{"formula": "Cu2GaO4Sc", "sg": "No. 164", "case": "(0001) in-plane biaxial strain of +2.25%", "xc": "DFT-r2SCAN", "theoretical bandgap energy [eV]": 1.21}
{"formula": "HKRb2Te", "sg": "No. 123", "xc": "DFT-r2SCAN", "ε_s": 11.3}
{"formula": "hexagonal Ga2S3", "sg": "P61", "case": "+1% biaxial strain in the (11-20) plane", "measured": "unstrained Ga2S3 (Cc): band gap 3.2 eV", "xc": "HSEsol", "theoretical bandgap energy [eV]": 2.79}
{"formula": "CY3", "sg": "No. 166", "xc": "DFT-PBEsol", "ab-plane ρ × λ [10⁻¹⁶ Ω m²]": 18.60, "ρλ product along [001] [10⁻¹⁶ Ω m²]": 18.53}
{"formula": "ordered Zn0.5Cd0.5Te", "sg": "No. 26", "xc": "DFT-PBEsol", "volume per atom [Å3/atom]": 31.0}
{"formula": "As6BaCa3Sr2", "sg": "No. 155", "xc": "DFT-HSE06", "largest normal-mode wavenumber at the simulation cell's Brillouin-zone center [cm-1]": 231.4, "energy of mixing ΔE_mix (reference states: BaCaAs2 and SrCaAs2, both in space group P-6m2) [meV per atom]": 6.256}
{"formula": "Cl2CoF4Sn", "sg": "No. 2", "xc": "DFT-r2SCAN", "remark": "doubtful: it relaxed to a cell whose proportions differ from the given one's by over 8%", "electron effective mass [mₑ]": 1.23}
{"formula": "ordered Sr0.5Ca0.5O2", "sg": "No. 12", "xc": "DFT-PBEsol", "average ε_∞": 3.385, "zero-frequency electronic refractive index (directional average)": 1.840}
{"formula": "Fe3CoMn2", "sg": "P4/mmm", "xc": "DFT-PBEsol", "remark": "doubtful", "total magnetic moment per atom [μB/atom]": 0.46}
{"formula": "Cu2MnSe4Zr", "sg": "No. 42", "xc": "DFT-PBEsol", "theoretical bandgap energy [eV]": 0.89}
{"formula": "C4Si3Ti", "sg": "No. 38", "xc": "DFT-PBEsol", "remark": "without LO-TO splitting", "maximum zone-center phonon frequency (no LO-TO splitting) [cm-1]": 804}
{"formula": "barium fluorosilicate (BaSiF6)", "sg": "No. 148", "xc": "DFT-PBEsol", "softest optical mode frequency at q = 0 (negative if unstable) [cm-1]": 84.37, "average ε_∞": 2.153, "zero-frequency electronic refractive index (directional average)": 1.467, "refractive index difference n_e − n_o": -0.003}